Computed values

Within r2SCAN+U and HSE06, BaMnO3 (P63cm) is found to have an ε_inf of 4.52, an ionic contribution to the dielectric constant of 18.8, an optical refractive index of 2.13, a birefringence Δn of 0.494, a reflectance in the transparent region below the gap of 0.130 and a high-frequency polarizability α_∞ of 8.89 Å³ per formula unit.

IrSiTe (No. 14) was studied in r2SCAN, where its ε_inf equals 16.6, its ionic contribution to the dielectric constant equals 5.57, its optical refractive index equals 4.07, its birefringence Δn equals 0.348, its reflectance in the transparent region below the gap equals 0.367 and its high-frequency polarizability α_∞ equals 11.7 Å³ per formula unit.

Sr3Ga3Ge2TaO14 (P321) was studied in r2SCAN, where its ε_inf equals 3.37, its ionic contribution to the dielectric constant equals 10.6, its optical refractive index equals 1.84, its birefringence Δn equals 0.063, its reflectance in the transparent region below the gap equals 0.087 and its high-frequency polarizability α_∞ equals 32.9 Å³ per formula unit.

Within r2SCAN and r2SCAN+rVV10, MgHgTe2 (I-42d) is found to have an ε_inf of 7.62, an ionic contribution to the dielectric constant of 5.18, an optical refractive index of 2.76, a birefringence Δn of 0.022, a reflectance in the transparent region below the gap of 0.219 and a high-frequency polarizability α_∞ of 22.4 Å³ per formula unit.

Within r2SCAN, alpha-BaTi(PO4)2 is found to have an ε_inf of 3.33, an ionic contribution to the dielectric constant of 9.94, an optical refractive index of 1.82, a birefringence Δn of 0.080, a reflectance in the transparent region below the gap of 0.085 and a high-frequency polarizability α_∞ of 17.4 Å³ per formula unit.

Within HSE06, RbScHBP2O9 (P-1) is found to have an ε_inf of 2.57, an optical refractive index of 1.60, a birefringence Δn of 0.022, a reflectance in the transparent region below the gap of 0.054 and a high-frequency polarizability α_∞ of 15.2 Å³ per formula unit.

Within r2SCAN, CaSnTeO6 (No. 149) is found to have an ε_inf of 3.35, an ionic contribution to the dielectric constant of 5.61, an optical refractive index of 1.83, a birefringence Δn of 0.174, a reflectance in the transparent region below the gap of 0.086 and a high-frequency polarizability α_∞ of 12.7 Å³ per formula unit.

Pd3P2Se6S2 (P-3m1) was studied in HSE06, where its ε_inf equals 6.61, its optical refractive index equals 2.57, its birefringence Δn equals 0.018, its reflectance in the transparent region below the gap equals 0.194 and its high-frequency polarizability α_∞ equals 50.6 Å³ per formula unit.

TlCuThSe3 (No. 63) was studied in HSE06, where its ε_inf equals 7.36, its optical refractive index equals 2.71, its birefringence Δn equals 0.233, its reflectance in the transparent region below the gap equals 0.213 and its high-frequency polarizability α_∞ equals 26.2 Å³ per formula unit.

Within r2SCAN+rVV10 and HSE06, C2H8Cl2MnN4O2 (Iba2) is found to have an ε_inf of 2.66, an ionic contribution to the dielectric constant of 3.70, an optical refractive index of 1.63, a birefringence Δn of 0.045, a reflectance in the transparent region below the gap of 0.058 and a high-frequency polarizability α_∞ of 17.1 Å³ per formula unit.

PdCrF6 (No. 2) was studied in r2SCAN+U and HSE06, where its ε_inf equals 3.44, its ionic contribution to the dielectric constant equals 2.39, its optical refractive index equals 1.85, its birefringence Δn equals 0.083, its reflectance in the transparent region below the gap equals 0.090 and its high-frequency polarizability α_∞ equals 10.3 Å³ per formula unit.

BaCaTi2O6 (No. 38) was studied in r2SCAN, where its ε_inf equals 4.82, its ionic contribution to the dielectric constant equals 26.9, its optical refractive index equals 2.20, its birefringence Δn equals 0.150, its reflectance in the transparent region below the gap equals 0.140 and its high-frequency polarizability α_∞ equals 17.0 Å³ per formula unit.